Simulation summary

Compound & Theory & Remark & Result \\
\hline
the gas-phase reaction GaMe3(NH3) → GaMe3 + NH3 & ωB97M-V//PBE0-D3(BJ) & this method missed its lab check & bond dissociation enthalpy at 298 K 64.6 kJ/mol; Gibbs energy of reaction at 298 K and 1 bar 22 kJ/mol; Gibbs energy of reaction at 500 K and 1 bar -6 kJ/mol; Gibbs energy of reaction at 700 K and 1 bar -33 kJ/mol \\
gas-phase reaction Si(SiCl3)(NMe2)3 → Si(NMe2)3 + SiCl3 & CCSD(T)//PBE0-D3(BJ) & - & bond dissociation enthalpy at 298 K 351.9 kJ/mol \\
gas-phase reaction Sb(OEt)3 → Sb(OEt)2 + OEt & PBE0-D3(BJ) & not checked against measurements & bond dissociation enthalpy at 298 K 300.1 kJ/mol; reaction entropy at 298 K and 1 bar 190 J/(mol K) \\
gas-phase reaction GaCl2(OSiH3) → GaCl(OSiH3) + Cl & r²SCAN-D4//PBE0-D3(BJ) & not checked against measurements & bond dissociation enthalpy at 298 K 401.3 kJ/mol \\